{"formula": "C substituting for Si at the C54-TiSi2(311)/Si(111) interface", "case": "at a coverage of 0.43 × 10¹⁴ atoms cm⁻²", "xc": "r²SCAN", "remark": "another sort of site lies lower; an idealized interface; this method failed its lab check", "ΔΦ_Bn (doped − undoped) [eV]": 0.01}